Crystal; Space group; Case; Functional; Remark; Result
the reaction AlH* → Al* + H* on Al/Co-terminated CoAl(110); -; -; harmonic transition-state theory on RPBE//rev-vdW-DF2; -; "base-10 logarithm of the forward reaction rate constant in s⁻¹ at 200 °C 10.3; base-10 logarithm of the forward reaction rate constant in s⁻¹ at 300 °C 10.8; base-10 logarithm of the forward reaction rate constant in s⁻¹ at 400 °C 11.2; 300 °C reverse rate constant per site at unit coverages, log10(k/s⁻¹) 10.2"
layered hexagonal (held flat) GaN with La on 8.33% of the cation sites; -; clamped to the wurtzite phase's (0001) plane at +2% biaxial strain, one quasi-random Ga44La4N48 cell; HSE06 on r2SCAN+rVV10 geometries; this method missed its lab check; theoretical energy gap (counting any defect levels) 2.68 eV
amorphous In-Ga oxide (In:Ga = 1:2); -; "H atom (neighbours Ga at 1.58 Å (which has 3 O), In at 2.20 Å (5 O); nearest O at 2.69 and 2.73 Å) at an O vacancy holding one H (charge 0; as H on metal; the missing O was bonded to 2 In and 1 Ga; nearest metals Ga at 1.6 Å, In at 2.2 Å, In at 2.7 Å, Ga at 3.1 Å and Ga at 3.4 Å)"; r²SCAN; "a learned potential made the glass; this form is never the stable one in HSE06"; s-orbital spin population in the atom's PAW sphere 0.008 electrons
hydroxylated m-ZrO2(-111) with 4.5 bridging OH/nm²; -; "reaction O-H* + MoCl5 → O-MoCl4* + HCl at a full inhibitor layer of bis(dimethylamino)dimethylsilane (bound by SiMe2(NMe2)2 + H* → SiC4H12N* + C2H7N; 2.3 per nm²), less one molecule per cell,, 10 Pa gas pressure, 1.33 nm² cell"; transition-state theory on ωB97M-V//r2SCAN+rVV10; "not checked against measurements; with estimated vibrations"; "log10 of the net rate per site in s⁻¹ at 250 °C, ignoring competing reactions -5.3; log10 of the net rate per site in s⁻¹ at 400 °C, ignoring competing reactions -1.1; log10 of the net rate per site in s⁻¹ at 550 °C, ignoring competing reactions 1.6"
multilayer MoS2 with 4 layers in AbA–BcB–CbC–BaB registry; -; stacking notation starts at the bottom, capitals mark anions; optB86b-vdW; not checked against measurements; "vacuum-aligned VBM (upper-side vacuum) -5.587 eV; E_CBM − E_vac (top side) -4.572 eV"
bare NiSi(010), in the setting Pnma, whose b is the shortest axis; -; N atom (bonded to N, and to Si and Ni of the surface) of intact adsorbed N2O, coverage 0.89 per nm²; r2SCAN ΔSCF on r2SCAN+rVV10 geometries; "its lab check passed, but had no case like this; the thin slab distorts; the surface is metastable, as it has a lower form; at best metastable, as a reacted form is lower; a bond of the surface opens"; N 1s binding energy (referenced to the Fermi level, calibrated to one measured line) 397.73 eV
asymmetric 61.9° grain boundary (1 -5 5)/(-7 -1 1) (Σ17) in L12 Al3Li; -; -; r2SCAN + Landauer transport; this method missed its lab check on pure metals' clean boundaries; "resistance-area product 0.859 fΩ m²; mean electron reflection probability 44.4 %; Landauer conductance per unit cross-sectional area 0.5164 ×10¹⁵ S/m²"
GaN (000-1) face covered with adsorbed hydrogen; -; reaction H* + H* → H2(g) (recombinative desorption) at two neighbouring top atoms (N-H and N-H), 0.75 ML H coverage, 1.05 nm² surface cell; rev-vdW-DF2//r2SCAN+rVV10; "r2SCAN+rVV10 missed its lab check on barriers; a lower path may exist; a spin crossing wasn't calculated; an unconfirmed saddle; its electronic state is in doubt"; "forward activation energy 5.11 eV; activation energy of the reverse reaction starting from the adsorbed products 0.38 eV"
Sr-Si co-doped wurtzite GaN with 8.33% Sr and 8.33% Si on the cation sites; -; stress-free, Ga40Sr4Si4N48 SQS supercell, one configuration, monodomain; DFT-LDA; not checked against measurements; "elastic tensor component C11 307 GPa; elastic tensor component C12 126 GPa; elastic tensor component C13 107 GPa; elastic tensor component C33 327 GPa; elastic tensor component C44 80 GPa"
hexagonal SrRh6As4; P-6m2; r2SCAN lattice parameters and atomic positions; LAK; -; "ρλ along the a axis at constant λ 19.0 ×10⁻¹⁶ Ω m²; c-axis ρ₀λ figure of merit in the constant-mean-free-path approximation 18.5 ×10⁻¹⁶ Ω m²; resistivity scaling figure of merit ρλ (constant-λ approximation, from orientation-averaged σ) 18.8 ×10⁻¹⁶ Ω m²"
CH3 on the nitrogen site in freestanding monolayer h-BN; -; -; rev-vdW-DF2; "the same atoms are lower as another defect; depends on the cell's size; a lower bound, as the guest's own compounds aren't counted; not checked against measurements"; "zero-charge formation energy under boron-rich conditions, with carbon from graphite and hydrogen from H2 gas 0.91 eV; zero-charge formation energy under nitrogen-rich conditions, with carbon from graphite and hydrogen from H2 gas 3.46 eV"
the reaction SiHF2* → SiHF* + F* on Si-terminated tetragonal MoSi2(112); -; -; rev-vdW-DF2; "this method missed its lab check; the saddle is mainly another motion than the bond's breaking"; reaction barrier measured from the adsorbed reactant 0.40 eV